Task: estimate the LDA result for Sb2SeSI2 (Pmc21).
Answer: electron band mass 0.30 m_0

Task: estimate the r2SCAN result for ordered Ta0.5Nb0.5PO5 (P4mm, tetragonal).
Answer: electron band mass 1.65 m_0